Calculated properties

According to revTPSS, Nb2WRh3Al6 [#65] has a density of states N(E) averaged over approximately EF ± 0.4 eV of 0.450 states/eV per atom.